Calculated properties

| Compound | Space group | Case | Functional | Remark | Result |
|---|---|---|---|---|---|
| a-InGaZnO (In:Ga:Zn = 3:2:1) with one O atom replaced by Cl | - | mean across sites | HISS | a learned potential made the glass; not checked against measurements; a lower hop is often missed; one hop doesn't show how mobile it is; the sites that gave a value needn't be typical | lowest single-hop barrier (charge +1, Cl moves to another place) 1.98 eV |
| SiH₃OCH(CH₃)₂(ads) → CH₃CH(CH₃)O(ads) + SiH₃(ads) on C54-TiSi₂(131), Si/Ti-terminated, Miller indices referred to axes a < b < c | - | - | RPBE//rev-vdW-DF2 | not checked against measurements | reaction energy (each species adsorbed separately) -1.02 eV |
| aqueous cleavage of the Si-O bond of SiH2(SiH3)-OH (a cluster model of silicon) by water (helped by H3PO4) | - | associative pathway, 3 additional explicit waters, etchant concentration 1 mol/L | ωB97M-V/SMD//B3LYP-D4 | this method missed its lab check | Gibbs energy of the reactant complex relative to the separated reactants (25 °C) 25.9 kJ/mol; Gibbs energy of the intermediate relative to the separated reactants (adduct, 25 °C) 62.4 kJ/mol; Gibbs energy of the second transition state relative to the separated reactants (Si-O breaks and H transfer, 25 °C) 62.5 kJ/mol; Gibbs energy of the product complex relative to the separated reactants (25 °C) 19.6 kJ/mol |
| 2H-tungsten disulphide | P6₃/mmc, #194 | (Hᵢ–Cl_S) defect complex, 2H polytype, at the measured lattice, charge -1, Cs symmetry, local vibrational mode: the 2nd highest of 5 | r²SCAN | - | share of the mode's kinetic energy (on the defect's H) 0.99; angle of the motion from the c axis (for the defect's H) 20 degrees |
| dissociation of adsorbed SiBrCl₂ into adsorbed SiCl₂ and Br on Mo/Si-terminated tetragonal MoSi₂(110) | - | - | RPBE//rev-vdW-DF2 | the top lies below the separated reactants or products | activation barrier from the adsorbed reactant -0.12 eV |
| amorphous phase of In-Ga-Zn-O with 2:1:3 cation stoichiometry | - | O atom (bonded to 1 In, 1 Ga and 2 Zn; 3.45 Å from the defect) at an O vacancy (charge +2; the missing O was bonded to 2 In and 1 Zn; nearest metals Zn at 2.3 Å, In at 2.3 Å, In at 2.8 Å, In at 3.1 Å and In at 3.2 Å) | r²SCAN | not checked against measurements; a learned potential made the glass; without the cell's charged background, about 0.2 eV higher per unit of positive charge; with the core hole its sign may differ | initial-state O 1s binding-energy shift (relative to its element's mean in the defect-free film) 0.34 eV; initial-state O 1s binding-energy shift (relative to the same atom without the defect) -0.05 eV |
| amorphous InZnO_x (In/Zn = 5/1) | - | In atom (bonded to 5 O and 1 H; to 6 O without the defect; 2.00 Å from the defect) at an O vacancy holding two H (charge +2; as one H on metal and a hydroxyl; the missing O was bonded to 3 In; nearest metals In at 2.0 Å, In at 2.1 Å, In at 2.3 Å, Zn at 3.4 Å and In at 3.6 Å) | HSE06 on r²SCAN geometries | such values missed their lab check, which had only other elements; a learned potential made the glass | quadrupole coupling C_Q of ¹¹⁵In 74 MHz |
| anatase titania | I4₁/amd, #141 | Zn_Ti defect, charge -1, spin 1/2, about C2v symmetry, nucleus: Zn with 6 O at 2.01 to 2.21 Å, part of the defect, 2.21 Å from the atom with the most spin | HSE06 | this charge is never the stable one; the isotropic part lacks core polarization | principal ⁶⁷Zn hyperfine value (smallest in size) -5.31 MHz; principal ⁶⁷Zn hyperfine value (middle in size) -5.32 MHz; principal ⁶⁷Zn hyperfine value (largest in size) -6.97 MHz |
| amorphous SiO₂ with a surface OH density of 4.1 nm⁻² | - | reaction (O)2Al(OiPr)* + H2O → (O)2Al(OH)* + iPrOH (co-reactant's ligand exchange; following O-H* + AlMe2(OiPr) → O-AlMe(OiPr)* + CH4 and then O-H* + O-AlMe(OiPr)* → (O)2Al(OiPr)* + CH4; the grafted Al is bonded to two O, one OH and one Si of the surface), periodic cell with a 1.45 nm² cross section | HSE06-D3(BJ)//r²SCAN+rVV10 | one patch of a glass that a learned potential made | lowest unoccupied level of the slab (after the step, with any gaseous product gone, relative to vacuum) -1.78 eV |
| gaseous Ru(Me-amd)(CO) | - | name: carbonyl(N,N'-dimethylacetamidinato)ruthenium | G0W0@ωB97X-D3(BJ)//ωB97X-D3(BJ) | not checked against measurements | binding energy of occupied level 7 (counted from the highest, with levels of like energy grouped) 8.6 eV; binding energy of occupied level 8 (counted from the highest, with levels of like energy grouped) 8.9 eV; binding energy of occupied level 9 (counted from the highest, with levels of like energy grouped) 10.2 eV; binding energy of occupied level 10 (counted from the highest, with levels of like energy grouped) 11.2 eV; binding energy of occupied level 11 (counted from the highest, with levels of like energy grouped) 11.8 eV; binding energy of occupied level 12 (counted from the highest, with levels of like energy grouped) 13.6 eV |
| near-interface C vacancy, SiO₂ on the polar faces of 4H SiC, model no. 3 | - | 5.8 Å from interface 2 toward the 4H-SiC bulk, C face (0001̄) of 4H-SiC in contact with SiO₂, Si-coordinated site, CN = 4 | HSE06 | one site in one model; this method missed its lab check; includes rebonding | mass-weighted displacement ΔQ between the charge states (0/-2) 5.0 amu^½ Å |
| reaction Si2H6* → 2 SiH3* on Ir(111) precovered with 1.9 hfac per nm² | - | 1.61 nm² cell, hfac: hexafluoroacetylacetonate | rev-vdW-DF2 | not checked against measurements; an adsorbed state may be short-lived; only a state on top of the layer, and a chemisorbed one may have been missed; it may split as it lands; a bond is so stretched that an adsorbate may be little more than its pieces | reaction energy (each species adsorbed separately) -2.95 eV |
| rearranged form of bare monoclinic HfO2(001), then modified (O replaced by 2 Cl: 0.9 per nm²) | - | recoil ejection of Cl from the surface, kick along the outward normal to the Cl atom, which has 1 Cl-Hf bond to the surface and is outermost, 1.06 nm² cell at 0 K, one trajectory after a recoil of 6.837 eV | r²SCAN molecular dynamics | the fragment may still share charge with the slab where its flight was stopped | rise of the Cl (at 8.82 fs) 0.53 Å; rise of the Cl (at 18.62 fs) 1.06 Å; rise of the Cl (at 27.73 fs) 1.50 Å; rise of the Cl (at 39.95 fs) 2.03 Å; rise of the Cl (at 53.72 fs) 2.55 Å; rise of the Cl (at 69.08 fs) 3.07 Å |
| 4H-silicon carbide | - | (Hᵢ–Ga_Si) defect complex, most stable configuration of each charge state | DD-r²SCAN | not checked against measurements | relaxation volume (charge 0) 7.4 Å³; slope of the formation energy with tensile biaxial strain in the (001) plane (charge 0) -188 meV/%; slope of the formation energy with tensile strain under uniaxial stress along [100] (charge 0, minimum over orientations) -110 meV/%; slope of the formation energy with tensile strain under uniaxial stress along [100] (charge 0, maximum over orientations) -49 meV/% |
| amorphous GaZnO_x (Ga/Zn = 1/5) | - | Ga atom (bonded to 5 O; 3.94 Å from the defect) at interstitial H (charge -1; as a hydroxyl; nearest metals Zn at 2.5 Å, Zn at 2.5 Å, Zn at 3.3 Å, Zn at 3.4 Å and Zn at 3.6 Å) | LAK on r²SCAN geometries | such values missed their lab check; a learned potential made the glass; it may ionize in a larger cell; metals trap two of the electrons, and in HSE06 such forms are almost never as stable as charge +1 | quadrupole coupling C_Q of ⁷¹Ga 8.7 MHz |
| TiN | Fm-3m | cleavage through a sheet of Si on N sites in the (100) plane, 2.79 Si per nm² or 1 per 4 primitive cells of the plane, neutral cell, cut between atomic planes 2.12 Å apart, with Ti and N outermost on both sides | r²SCAN | not checked against measurements | change in the relaxed work of separation per Si atom (its segregation energy from the crystal to the new surface, negative if it embrittles) -4.35 eV; relative change in the relaxed work of separation (from the pure crystal's) -65.7 %; relaxed work of separation (both faces together) 1.013 J/m² |
| reaction SiCl₃F* → SiCl₂F* + Cl* on Si-terminated ZrSi₂(021) (axes c < a < b) | - | - | rev-vdW-DF2 | not checked against measurements | reaction energy (each species adsorbed separately) -1.59 eV |
| amorphous In-Ga-Zn oxide (In:Ga:Zn = 2:2:1) | - | In atom (bonded to 5 O; 3.59 Å from the defect) at interstitial H (charge -1; as a hydroxyl; nearest metals In at 2.6 Å, Ga at 2.7 Å, In at 2.8 Å, Ga at 2.8 Å and In at 2.8 Å) | r²SCAN | such values missed their lab check, which had only other elements; a learned potential made the glass; metals trap two of the electrons, and in HSE06 such forms are almost never as stable as charge +1; includes a lasting rearrangement of the glass | quadrupole coupling C_Q of ¹¹⁵In 283 MHz; field-gradient asymmetry η 0.23 |
| amorphous GaZnO_x (Ga/Zn = 1/1) | - | O atom (bonded to 2 Ga and 2 Zn; 3.98 Å from the defect) at an O vacancy holding two H (charge +2; as one H on metal and a hydroxyl; the missing O was bonded to 2 Ga and 1 Zn; nearest metals Ga at 1.5 Å, Zn at 2.4 Å, Ga at 2.5 Å, Zn at 3.1 Å and Zn at 3.3 Å) | r²SCAN | not checked against measurements; a learned potential made the glass; without the cell's charged background, about 0.2 eV higher per unit of positive charge; with the core hole its sign may differ | initial-state O 1s binding-energy shift (relative to its element's mean in the defect-free film) -0.36 eV; initial-state O 1s binding-energy shift (relative to the same atom without the defect) 0.00 eV |
| indium(III) arsenide (InAs) | F4̄3m, #216 | [111] tensile test at a constant confining pressure of 8 GPa, other stresses relaxed, stress and strain measured from the hydrostatically compressed state | r²SCAN | - | volume change (at 1% tensile strain) 0.4 %; volume change (at 2.5% tensile strain) 0.9 %; volume change (at 5% tensile strain) 1.9 %; volume change (at 7.5% tensile strain) 2.9 %; volume change (at 10% tensile strain) 4.0 %; volume change (at 12.5% tensile strain) 5.2 % |
| Si-terminated NbSi₂(101̄2) with Cl at the transition state for inward diffusion | - | 1.0 Cl atoms per nm², between the lowest-energy surface and subsurface (depth ≤ 2.15 Å) sites | rev-vdW-DF2 | rough, as the saddle is mainly a motion of other atoms | vibrational frequency of Cl in the fixed host (lower of two modes across the path) 184 cm⁻¹; vibrational frequency of Cl in the fixed host (higher of two modes across the path) 300 cm⁻¹ |
| substitutionally Al-doped MgZnO₂ (Pmc21, 6.25% of Mg sites, 1.3×10²¹ cm⁻³) | - | ordered alloy, periodic dopants in charge state q = 0, undoped lattice parameters from r2SCAN, w/o SOC | r²SCAN | not checked against measurements | Fermi level above the conduction band edge 1.090 eV |
| niobium trialuminide (NbAl₃) | I4/mmm, #139 | vacancy-assisted cadmium migration, on the Al sublattice, in a pair with one Al vacancy | PBEsol on r²SCAN geometries | the same calculation in r2SCAN missed its lab check | activation energy of diffusion at a fixed vacancy concentration 1.02 eV |
| zirconium diboride (ZrB₂) | P6/mmm, #191 | Y dissolved, chemical-potential range limited by precipitation of the pure elements or by vacancies forming spontaneously, without other compounds as competing phases | PBEsol on r²SCAN geometries | the same calculation in r2SCAN missed its lab check; may not be converged with the cell's size; this route is in doubt | equilibrium activation energy of diffusion by Zr vacancies, from its most stable site (Zr-rich) 11.97 eV; equilibrium activation energy of diffusion by Zr vacancies, from its most stable site (B-rich) 8.73 eV |